[rev-vdW-DF2 with HSE06 band edges] hexagonal boron nitride, Fe-for-B substitution, with the pure elements as reservoirs (remark: not converged with the cell's size; not checked against measurements): formation energy with the Fermi level at midgap = 6.33 eV, most stable charge state with the Fermi level at midgap = 0.00 e
[r2SCAN with HSE06 band edges] monoclinic ScAl7N8 (Cm, no. 8), Ga-for-Al substitution, an ordered alloy, on the 2a site with 4 N neighbours at a mean 1.91 Å, with the pure elements as reservoirs (remark: not checked against measurements): formation energy with the Fermi level at midgap = 1.95 eV, most stable charge state with the Fermi level at midgap = 0.00 e
[rev-vdW-DF2 with HSE06 band edges] beta-carborundum, Ge-for-C substitution, with the pure elements as reservoirs (remark: not converged with the cell's size; not checked against measurements): formation energy with the Fermi level at midgap = 4.61 eV, most stable charge state with the Fermi level at midgap = 0.00 e
[rev-vdW-DF2 with HSE06 band edges] monoclinic InAl7N8 (Cm, no. 8), C-for-Al substitution, an ordered alloy, on the 4b site with 4 N neighbours at a mean 1.89 Å, with the pure elements as reservoirs (remark: not checked against measurements): formation energy with the Fermi level at midgap = 5.90 eV, most stable charge state with the Fermi level at midgap = 1 e
[HSE] β-Ga2O3 (C2/m), Cr on Ga's site, on the 4i site with 6 O neighbours at a mean 2.00 Å, with the pure elements as reservoirs (remark: a hybrid suits this metal reservoir poorly; not checked against measurements): formation energy with the Fermi level at midgap = -1.11 eV, most stable charge state with the Fermi level at midgap = 0.00 e, E_form at the VBM (q = +1) = -2.33 eV, E_form at the VBM (q = 0) = -1.11 eV
[rev-vdW-DF2 with HSE06 band edges] zinc-blende indium monoantimonide (F-43m, no. 216), As-for-In substitution, with the pure elements as reservoirs (remark: an unsure finite-size correction; a lower state may be missing; not checked against measurements): formation energy with the Fermi level at midgap = 1.12 eV, most stable charge state with the Fermi level at midgap = 1 e
[r2SCAN with HSE06 band edges] ZrO2 (P42/nmc), Gd on Zr's site, with the pure elements as reservoirs (remark: the guest's 4f shell is frozen; not checked against measurements): formation energy with the Fermi level at midgap = 0.99 eV, most stable charge state with the Fermi level at midgap = -1 e
[rev-vdW-DF2 with HSE06 band edges] hexagonal indium mononitride, Al interstitial, with the pure elements as reservoirs (remark: an unsure finite-size correction; a lower state may be missing; not checked against measurements): formation energy with the Fermi level at midgap = -1.25 eV, most stable charge state with the Fermi level at midgap = 3 e
[rev-vdW-DF2 with HSE06 band edges] 2H-tungsten(IV) selenide (P63/mmc, no. 194), Sb-for-W substitution, with the pure elements as reservoirs (remark: not checked against measurements): formation energy with the Fermi level at midgap = 4.18 eV, most stable charge state with the Fermi level at midgap = -1 e
[HSE] B-diniobium pentoxide, B interstitial, with the pure elements as reservoirs (remark: a lower state may be missing; not checked against measurements): formation energy with the Fermi level at midgap = -4.62 eV, most stable charge state with the Fermi level at midgap = 3 e, E_form at the VBM (q = +3) = -10.88 eV, E_form at the VBM (q = +2) = -7.45 eV, E_form at the VBM (q = +1) = -3.65 eV
[HSE] tetragonal BaTiO3 (P4mm), Mg on Ba's site, with the pure elements as reservoirs (remark: the perfect host is probably unstable at 0 K; not checked against measurements): formation energy with the Fermi level at midgap = 2.08 eV, most stable charge state with the Fermi level at midgap = 0.00 e, E_form at the VBM (q = +4) = -0.07 eV, E_form at the VBM (q = +2) = 0.77 eV, E_form at the VBM (q = 0) = 2.08 eV
[r2SCAN with HSE06 band edges] CuAu-I GaAlAs2, C-for-Al substitution, an ordered alloy, with the pure elements as reservoirs (remark: not checked against measurements): formation energy with the Fermi level at midgap = 5.26 eV, most stable charge state with the Fermi level at midgap = 1 e
[rev-vdW-DF2 with HSE06 band edges] MgO (Fm-3m), Ca on Mg's site, with the pure elements as reservoirs (remark: not checked against measurements): formation energy with the Fermi level at midgap = 0.53 eV, most stable charge state with the Fermi level at midgap = 0.00 e
[HSE] B-ditantalum pentoxide, P-for-O substitution, on the 8f site with 2 Ta neighbours at a mean 1.92 Å, with the pure elements as reservoirs (remark: a lower state may be missing; an unsure finite-size correction; not checked against measurements): formation energy with the Fermi level at midgap = 0.66 eV, most stable charge state with the Fermi level at midgap = 7 e, E_form at the VBM (q = +7) = -16.00 eV
[HSE] zinc-blende GeSi (F-43m), interstitial Ta, with the pure elements as reservoirs (remark: a lower state may be missing; a hybrid suits this metal reservoir poorly; not checked against measurements): formation energy with the Fermi level at midgap = 3.54 eV, most stable charge state with the Fermi level at midgap = 0.00 e, E_form at the VBM (q = +2) = 2.86 eV, E_form at the VBM (q = +1) = 3.03 eV, E_form at the VBM (q = 0) = 3.54 eV, E_form at the VBM (q = -1) = 4.51 eV
[rev-vdW-DF2 with HSE06 band edges] wurtzite zinc monoxide (P63mc, no. 186), Pd interstitial, with the pure elements as reservoirs (remark: a lower state may be missing; not checked against measurements): formation energy with the Fermi level at midgap = 3.83 eV, most stable charge state with the Fermi level at midgap = 1 e
[HSE] zinc-blende GaP (F-43m), Na on Ga's site, with the pure elements as reservoirs (remark: not checked against measurements): formation energy with the Fermi level at midgap = 2.71 eV, most stable charge state with the Fermi level at midgap = -2 e, E_form at the VBM (q = +1) = 3.55 eV, E_form at the VBM (q = 0) = 3.66 eV, E_form at the VBM (q = -1) = 4.14 eV, E_form at the VBM (q = -2) = 4.97 eV
[HSE] hexagonal cadmium monosulfide, Si-for-S substitution, with the pure elements as reservoirs (remark: not checked against measurements): formation energy with the Fermi level at midgap = 4.47 eV, most stable charge state with the Fermi level at midgap = 2 e, E_form at the VBM (q = +4) = 0.80 eV, E_form at the VBM (q = +2) = 2.25 eV, E_form at the VBM (q = 0) = 4.65 eV, E_form at the VBM (q = -1) = 6.24 eV
[HSE] triclinic hafnium zirconate (HfZrO4) (P-1, no. 2), Ti-for-Hf substitution, an ordered alloy, with the pure elements as reservoirs (remark: a hybrid suits this metal reservoir poorly; not checked against measurements): formation energy with the Fermi level at midgap = 1.83 eV, most stable charge state with the Fermi level at midgap = 0.00 e, E_form at the VBM (q = 0) = 1.83 eV, E_form at the VBM (q = -1) = 5.57 eV, E_form at the VBM (q = -2) = 10.76 eV
[r2SCAN with HSE06 band edges] tetragonal GeSi3 (P-4m2, no. 115), Sc-for-Ge substitution, an ordered alloy, with the pure elements as reservoirs (remark: not checked against measurements): formation energy with the Fermi level at midgap = 2.05 eV, most stable charge state with the Fermi level at midgap = -1 e
[rev-vdW-DF2 with HSE06 band edges] monoclinic GaAl7N8 (Cm, no. 8), La-for-Al substitution, an ordered alloy, on the 2a site with 4 N neighbours at a mean 1.90 Å, with the pure elements as reservoirs (remark: not converged with the cell's size; not checked against measurements): formation energy with the Fermi level at midgap = 3.36 eV, most stable charge state with the Fermi level at midgap = 0.00 e
[r2SCAN with HSE06 band edges] WO3 (P21/c), Nb on W's site, with the pure elements as reservoirs (remark: not checked against measurements): formation energy with the Fermi level at midgap = -0.33 eV, most stable charge state with the Fermi level at midgap = -1 e
[HSE] cubic strontium titanium trioxide, Cu-for-Sr substitution, with the pure elements as reservoirs (remark: not checked against measurements): formation energy with the Fermi level at midgap = 6.25 eV, most stable charge state with the Fermi level at midgap = 0.00 e, E_form at the VBM (q = +1) = 5.24 eV, E_form at the VBM (q = 0) = 6.25 eV, E_form at the VBM (q = -1) = 8.80 eV
[HSE] rutile titanium(IV) oxide, H-for-O substitution, with the pure elements as reservoirs (remark: not checked against measurements): formation energy with the Fermi level at midgap = 2.74 eV, most stable charge state with the Fermi level at midgap = 1 e, E_form at the VBM (q = +1) = 1.04 eV, E_form at the VBM (q = 0) = 4.15 eV
[HSE] β-trisilicon tetranitride, Zn-for-Si substitution, with the pure elements as reservoirs (remark: not checked against measurements): formation energy with the Fermi level at midgap = 3.21 eV, most stable charge state with the Fermi level at midgap = -2 e, E_form at the VBM (q = 0) = 6.78 eV, E_form at the VBM (q = -1) = 7.48 eV, E_form at the VBM (q = -2) = 8.97 eV
[rev-vdW-DF2 with HSE06 band edges] ceria (ceric oxide) (Fm-3m, no. 225), Na-for-Ce substitution, with the pure elements as reservoirs (remark: not checked against measurements): formation energy with the Fermi level at midgap = 9.06 eV, most stable charge state with the Fermi level at midgap = -3 e
[HSE] cubic In3AlAs4 (P-43m, no. 215), Mg-for-Al substitution, an ordered alloy, with the pure elements as reservoirs (remark: not checked against measurements): formation energy with the Fermi level at midgap = 0.48 eV, most stable charge state with the Fermi level at midgap = -1 e, E_form at the VBM (q = -1) = 0.99 eV
[HSE] 2H-molybdenum(IV) telluride (P63/mmc, no. 194), As-for-Te substitution, with the pure elements as reservoirs (remark: not checked against measurements): formation energy with the Fermi level at midgap = 0.55 eV, most stable charge state with the Fermi level at midgap = -1 e, E_form at the VBM (q = 0) = 0.88 eV, E_form at the VBM (q = -1) = 1.15 eV
[rev-vdW-DF2 with HSE06 band edges] monoclinic HfO2 (P21/c), Re on Hf's site, with the pure elements as reservoirs (remark: not checked against measurements): formation energy with the Fermi level at midgap = 7.58 eV, most stable charge state with the Fermi level at midgap = 1 e
[r2SCAN+rVV10 with HSE06 band edges] cristobalite-like germanium(IV) selenide (I-42d, no. 122), B-for-Se substitution, with the pure elements as reservoirs (remark: not checked against measurements): formation energy with the Fermi level at midgap = 2.79 eV, most stable charge state with the Fermi level at midgap = -1 e
[r2SCAN with HSE06 band edges] FeSi-type ruthenium monosilicide (P213, no. 198), Al interstitial, with the pure elements as reservoirs (remark: an unsure finite-size correction; a lower state may be missing; not checked against measurements): formation energy with the Fermi level at midgap = 4.06 eV, most stable charge state with the Fermi level at midgap = 2 e
[r2SCAN with HSE06 band edges] orthorhombic disilicon dinitride oxide (Si2ON2) (Cmc21, no. 36), Cd-for-Si substitution, with the pure elements as reservoirs (remark: not converged with the cell's size; not checked against measurements): formation energy with the Fermi level at midgap = 6.46 eV, most stable charge state with the Fermi level at midgap = -2 e